Simulation summary

MnCoNi6 [C2/m, #12] | PBEsol | density of states within about 0.4 eV of the Fermi level: 1.341 states/eV per atom | spin polarisation near the Fermi level: -36.44 % | largest spin moment on one atom: 3.057 μB
Sc4SbS2 [P21/m, #11] | optB88-vdW | density of states within about 0.4 eV of the Fermi level: 0.623 states/eV per atom
Ni3Cu5 [Fmmm, #69] | r2SCAN | density of states within about 0.4 eV of the Fermi level: 1.011 states/eV per atom
La2RhSi3 [P6/mmm, #191], Ga_{Si} center, 1/12 substitution | optB88-vdW | density of states within about 0.4 eV of the Fermi level: 0.495 states/eV per atom
Cs2RuCl5Br [I4mm, #107], V_{Br}^0 center, supercell of 36 atoms | LDA | density of states within about 0.4 eV of the Fermi level: 0.537 states/eV per atom | spin polarisation near the Fermi level: -70.95 % | net spin moment of the cell: 6.968 μB | largest spin moment on one atom: 1.270 μB
Cr9Ru4 [R-3m, #166], Pt_{Ru} center (16-fold site), 1/16 substitution | HSE06 (remark: doubtful: the cell isn't fully relaxed) | density of states within about 0.4 eV of the Fermi level: 0.589 states/eV per atom
Co3Ni5Cu2 [P3m1, #156], Fe_{Co} center (site 3 of 3), 8.33% Fe substitution | OFR2 | density of states within about 0.4 eV of the Fermi level: 1.028 states/eV per atom | spin polarisation near the Fermi level: -67.52 % | net spin moment of the cell: 35.46 μB | largest spin moment on one atom: 2.779 μB
Tb2Co2I [P63/mmc, #194] | PBEsol | density of states within about 0.4 eV of the Fermi level: 3.185 states/eV per atom | spin polarisation near the Fermi level: -77.29 % | largest spin moment on one atom: 5.855 μB
Ir16NiPt [C2/m, #12] | LDA | density of states within about 0.4 eV of the Fermi level: 1.057 states/eV per atom
La2GaAl7 [P-4m2, #115], V_{La}^0 center, supercell of 30 atoms | r2SCAN | density of states within about 0.4 eV of the Fermi level: 0.386 states/eV per atom
MAX-phase Mo2GaC | PBEsol | density of states within about 0.4 eV of the Fermi level: 0.573 states/eV per atom
Sc4AuAg2In [R-3m], neutral Au vacancy, 32-atom cell | r2SCAN | density of states within about 0.4 eV of the Fermi level: 0.819 states/eV per atom
Co2Al5 [P63/mmc, #194], Cu_{Co} center (6-fold site), 1/8 substitution | vdW-DF-C09 | density of states within about 0.4 eV of the Fermi level: 0.305 states/eV per atom
Ge2SSe3 [P-1, #2] | rev-vdW-DF2 | density of states within about 0.4 eV of the Fermi level: 0.417 states/eV per atom
Y5ScIn2N2 [I4/mmm, #139] | vdW-DF3-opt2 | density of states within about 0.4 eV of the Fermi level: 0.429 states/eV per atom
La8P3NS3 [R-3m, #166] | HSE12 | density of states within about 0.4 eV of the Fermi level: 0.495 states/eV per atom
Mg3IrZn8 [Cm, #8] | r2SCAN-L | density of states within about 0.4 eV of the Fermi level: 0.224 states/eV per atom
Sr2Ni6Sn [C2/m, #12] | r2SCAN+rVV10 | density of states within about 0.4 eV of the Fermi level: 1.041 states/eV per atom
Y2ZnGa3 [P3m1, #156] | HSE06 | density of states within about 0.4 eV of the Fermi level: 0.390 states/eV per atom
TiCoSi [P-62m, #189], Mg_{Ti} center, 11.1% Mg substitution | HSE06 | density of states within about 0.4 eV of the Fermi level: 0.320 states/eV per atom
Nb2BGe [P63/mmc, #194], Si_{Ge} center, 1/8 substitution | r2SCAN | density of states within about 0.4 eV of the Fermi level: 0.441 states/eV per atom
fluorite-type PtIn2 | r2SCAN+D3(BJ)-ATM | density of states within about 0.4 eV of the Fermi level: 0.364 states/eV per atom
SnMoTe4 [P-6m2, #187], Sn_{Te}^0 center (next to 3 Sn), supercell of 24 atoms | rVV10 (remark: doubtful) | density of states within about 0.4 eV of the Fermi level: 0.381 states/eV per atom
FePtPd6Ni8 [Cmmm] | optB86b-vdW | density of states within about 0.4 eV of the Fermi level: 1.349 states/eV per atom | spin polarisation near the Fermi level: -49.13 % | largest spin moment on one atom: 3.035 μB
SrMg2In9 [P4/mmm, #123], Mg_{In}^0 center (site 4 of 4), supercell of 24 atoms | HSE12s | density of states within about 0.4 eV of the Fermi level: 0.383 states/eV per atom
AgInSe2 [R-3m, #166], Sc_{Ag} center, 25% Sc substitution | LDA | density of states within about 0.4 eV of the Fermi level: 0.277 states/eV per atom
Y2GaSnGe [P21/m, #11], Al_{Ga} center, 1/6 substitution | r2SCAN+SOC | density of states within about 0.4 eV of the Fermi level: 0.478 states/eV per atom
Pd2Au3In3 [P31m, #157], Pd_{In}^0 center, supercell of 24 atoms | PBEsol | density of states within about 0.4 eV of the Fermi level: 0.318 states/eV per atom
Co5Te6 [R-3, #148] | LDA | density of states within about 0.4 eV of the Fermi level: 0.867 states/eV per atom
CoNi3Al4 [C2/m, #12], Pt_{Co} center, 1/4 substitution | HSE06 | density of states within about 0.4 eV of the Fermi level: 0.239 states/eV per atom | spin polarisation near the Fermi level: -3.65 % | net spin moment of the cell: 6.226 μB | largest spin moment on one atom: 1.509 μB
Ru2NiAgAl6 [C2, #5] | BEEF-vdW | density of states within about 0.4 eV of the Fermi level: 0.219 states/eV per atom
Ti4CuBi2 [I4/mcm, #140] | PBEsol | density of states within about 0.4 eV of the Fermi level: 1.235 states/eV per atom | shear modulus (Hill average): 40.71 GPa | Young's modulus (Hill average): 106.5 GPa | elastic constant C11: 150.8 GPa | elastic constant C12: 40.61 GPa | elastic constant C13: 73.40 GPa